Simulation summary

- CsI<sub>5</sub> [Cmcm], (100) face: the study of adsorption in HSE06+D4 (starting from r²SCAN+rVV10's structures) energy of adsorption of CO from the D4-corrected HSE06 hybrid functional -0.22 eV